Calculated properties

compound  symmetry  system  method  remark  result
Rh₂LaB₂C  I4/mmm  -  MACE-MPA-0 (machine-learned potential)  -  lowest optical phonon at the zone centre (negative if imaginary) 91.67 cm⁻¹
Pb₂Be₂P₃Sb  C2  fixed Be₂Sn₂P₃Sb cell  DFT (PBEsol)  without LO-TO splitting  top optical phonon 633 cm⁻¹
Zr₂Hf₂C  P3̄m1  -  hybrid DFT (HSE06)  -  theoretical band gap 0.0 eV
ZnCdMg₂Se₄  P4̄m2  +1% isotropic strain within the (110) plane  DFT (r2SCAN)  without LO-TO splitting  top optical phonon 333 cm⁻¹
scheelite NbLuO₄  -  -  DFT (r2SCAN)  -  volume 12 Å³ per atom
RhLu₂MgO₆  R3̄  -  DFT (r2SCAN)  -  energy of formation -2.7 eV per atom
cubic inverse perovskite Sr₃GeO  -  -  DFT (r2SCAN)  without LO-TO splitting  top optical phonon 283 cm⁻¹
Nb₂Hf₂N₃  I4/mmm  -  DFT (r2SCAN)  -  resistivity at 300 K 27 μΩ cm
InTi₆Sb₂  P6̄2m  -  DFT (PBEsol)  -  energy of formation -0.3 eV per atom
Pt₃Se₄S₄  R3  -  LAK  -  density of states within about 0.4 eV of the Fermi level 0.485 states/eV per atom
Sc3Y2Al2N7  R-3m  -  DFT (r2SCAN)  -  lowest optical phonon at the zone centre (negative if imaginary) 75.51 cm⁻¹
KBC  P63/mmc  -  DFT (LDA)  -  shear modulus (Hill average) 104.7 GPa; Young's modulus (Hill average) 248.7 GPa; elastic constant C11 402.5 GPa; elastic constant C12 71.77 GPa; elastic constant C13 5.11 GPa; elastic constant C33 268.1 GPa
VTl₃Se₄  I4̄3m  (111) biaxial strain, ε∥ = +4.5%, ε⊥ = 0  HISS  -  theoretical band gap 2.6 eV
In₃Te  R3̄m  -  DFT (PBEsol)  -  resistivity from phonons at 300 K (in the basal plane) 24.88 μΩ cm; resistivity from phonons at 300 K (along c) 20.86 μΩ cm; electron-phonon coupling constant λ 0.837; electrons' mean free path at 300 K 6.115 nm
InPSnS  R3m  -  PET-OMat-S (machine-learned potential)  -  volume 27 Å³ per atom
Mg₂SO  Cmmm  -  hybrid DFT (HSE06)  -  theoretical smallest direct gap 3.334 eV
Cu₂MgGeSe₄  I4̄2m  uniaxial strain ∥ [001]: -3%  PET-OMat-S (machine-learned potential)  without LO-TO splitting  top optical phonon 277 cm⁻¹
Na2Mg2PAs  P4mm  -  hybrid DFT (HSE06)  -  theoretical band gap 2.1 eV
HgNaCsS₂  I4̄m2  -  hybrid DFT (HSE06)  -  lowest optical phonon at the zone centre (negative if imaginary) 34.41 cm⁻¹
CaSnS2  P4/mmm  -1.5% biaxial strain in the (001) plane  DFT (LDA)  -  volume 22 Å³ per atom
Pb₃Sn₂GeTe₆  P1  -  DFT (PBEsol)  -  mean distance from Pb to its 6 nearest neighbours 3.206 Å
PtSnHfS₆  P312  -  rVV10  -  hole mass (harmonic mean over directions) 0.738 m_e; elastic constant C11 72.83 GPa; elastic constant C12 74.11 GPa; elastic constant C13 16.27 GPa; elastic constant C33 32.55 GPa; elastic constant C44 5.63 GPa
Ga₂In₂NSb₃  Pmm2  -  DFT (r2SCAN)  -  density 5.919 g/cm³; mean distance to the nearest neighbour 2.403 Å; lattice constant a 4.145 Å; lattice constant b 8.583 Å; lattice constant c 5.902 Å; mean distance from Ga to its 2 nearest neighbours 2.430 Å
Al₃NiCo₂  P4/mmm  -  AM05  -  energy of formation -0.6 eV per atom